crystal & functional & lowest optical phonon at the zone centre (negative if imaginary) [cm⁻¹] \\
\hline
C15 NbCr$_2$ & SevenNet-l3i5 (machine-learned potential) & 160.4 \\